First-principles data

r2SCAN+rVV10 run on Ag2TeS (P1, no. 1) finished: density of states effective mass for electrons = 0.69 m0, electron effective density of states (Nc) at 300 K = 1.5e+19 cm⁻³, energy of the next conduction band above the lowest one = 0.57 eV, hole effective mass m_h* = 1.1 m0, valence band DOS mass = 2.2 m0, valence-band effective DOS at 300 K = 8.4e+19 cm⁻³
r2SCAN+U+rVV10 run on KTlMn2Br6 (C2/c, no. 15) finished: average Bader volume of K = 21.5 Å^3, average Bader volume of Tl = 30.9 Å^3, average Bader volume of Mn = 15.4 Å^3, average Bader volume of Br = 40.7 Å^3
r2SCAN+rVV10 run on Tl3TcBr7 (Cm) finished: total magnetic moment per atom = 0.0 μB per atom
r2SCAN+U run on Mg14ZnFeO16 (Pmmm) finished: electric field gradient V_zz at Zn = 1.43 ×10²¹ V/m², zinc electric field gradient (EFG) asymmetry parameter = 0.99, absolute value of the nuclear quadrupole coupling constant of zinc = 4.22 MHz, highest Zn NQR frequency = 1.12 MHz, electric field gradient V_zz at Fe = 18.9 ×10²¹ V/m², iron electric field gradient (EFG) asymmetry parameter = 0.02
r2SCAN+U run on RbSrVF6 (Imma, no. 74) finished: average Bader charge of Rb = 0.93 e, average Bader charge of Sr = 1.73 e, average Bader charge of V = 2.10 e, average Bader charge of F = -0.79 e
r2SCAN+U run on CsMnP6O18 (P-1) finished: occupation n_5p per Cs atom = 6.0, centre of gravity of the occupied Cs 5p states with respect to the top of the valence band = -4.88 eV, occupation n_3d per Mn atom = 4.7, centre of gravity of the occupied Mn 3d states with respect to the top of the valence band = -4.79 eV, occupation n_3p per P atom = 1.1, centre of gravity of the occupied P 3p states with respect to the top of the valence band = -5.95 eV
DFT (r2SCAN) run on FePd8Al2 (C2/m) finished: occupation n_3d per Fe atom = 6.3, barycentre of the filled part of the Fe 3d band referenced to the Fermi energy = -3.87 eV, occupation n_4d per Pd atom = 9.4, barycentre of the filled part of the Pd 4d band referenced to the Fermi energy = -2.97 eV, occupation n_3p per Al atom = 2.0, barycentre of the filled part of the Al 3p band referenced to the Fermi energy = -4.02 eV
r2SCAN+rVV10 run on RbHgNpTe3 (Cmcm), 237Np Mössbauer spectrum finished: Np isomer shift relative to NpAl2 = 26 mm/s
r2SCAN+U+rVV10 run on ferric chloride (P312, no. 149) finished: pressure derivative of the band gap = -46.0 meV/GPa, calculated bandgap volume deformation potential α_V = 0.81 eV, calculated volume deformation potential of the minimum direct band gap = 0.72 eV, logarithmic derivative of the magnetic moment with respect to volume = 0.04, bulk modulus B = 17.7 GPa
DFT (r2SCAN) run on YAg2Zn3 (P6/mmm, no. 191) finished: Fermi-level density of states = 0.44 per eV per atom
r2SCAN+U run on CsBa2NpO5 (Immm, no. 71) finished: nearest-neighbour Np–O distance = 2.13 Å, nearest-neighbour Ba–O distance = 2.61 Å, nearest-neighbour Cs–O distance = 3.34 Å
DFT (r2SCAN) run on CaMn3P2 (C2/m, no. 12) finished: elastic tensor component C46 = 8.8 GPa
DFT (r2SCAN) run on Ag2Au8Al (C2/m, no. 12) finished: L* value = 89, CIE 1976 a* coordinate = 2, colour coordinate b* = 27, chroma C* = 27
DFT (r2SCAN) run on BeP2O6 (C2221) finished: average electron effective mass = 0.59 m0
DFT (r2SCAN) run on Sc8Te4Se3S (R-3m, no. 166) finished: interband ε_2 at 0.5 eV = 65, interband ε_2 at 0.75 eV = 26, interband ε_2 at 1 eV = 16, interband ε_2 at 1.25 eV = 15, interband ε_2 at 1.5 eV = 15, interband ε_2 at 2 eV = 8.4
DFT (r2SCAN) run on Cu3Zn2Al (Cmmm) finished: nearest-neighbour Cu–Al distance = 2.53 Å, nearest-neighbour Cu–Zn distance = 2.54 Å
DFT (r2SCAN) run on K3(CO3)F (R-3c, no. 167) finished: occupation n_3p per K atom = 6.0, centre of gravity of the occupied K 3p states with respect to the top of the valence band = -12.19 eV, occupation n_2p per C atom = 1.4, centre of gravity of the occupied C 2p states with respect to the top of the valence band = -5.66 eV, occupation n_2p per O atom = 4.9, centre of gravity of the occupied O 2p states with respect to the top of the valence band = -2.76 eV
DFT (r2SCAN) run on CaLa4Ru2 (P2_1/m, no. 11) finished: cell volume per atom = 32 A^3/atom
r2SCAN+rVV10 shifted to the HSE06 gap run on C5H5ClN4 (Cmce) finished: long-wavelength refractive index = 1.76, optical permittivity ε_opt = 3.09, index of refraction at 589 nm = 1.80, Δn(λ → ∞) = 0.394, Δn at 589 nm = 0.438, V-number = 25
DFT (r2SCAN) run on BaY2Si3O10 (P21/m) finished: electric field gradient V_zz at Ba = 9.57 ×10²¹ V/m², barium electric field gradient (EFG) asymmetry parameter = 0.21, absolute value of the nuclear quadrupole coupling constant of barium = 54.6 MHz, highest Ba NQR frequency = 27.5 MHz, electric field gradient V_zz at Y = 5.93 ×10²¹ V/m², yttrium electric field gradient (EFG) asymmetry parameter = 0.65
DFT (r2SCAN) run on SrFeGa3 (Pm-3m, no. 221) finished: incompressibility = 66 GPa
DFT (r2SCAN) run on Mg16MoAl12 (R3m, no. 160) finished: average Bader charge of Mg = 1.41 e, average Bader charge of Mo = -1.63 e, average Bader charge of Al = -1.74 e
DFT (r2SCAN) run on Cu5AgAl2 (Pbam, no. 55) finished: L* value = 76, CIE 1976 a* coordinate = 18, colour coordinate b* = -2, chroma C* = 18
r2SCAN+U run on CeScCl5 (P2_1/m, no. 11) finished: cell volume per atom = 25 A^3/atom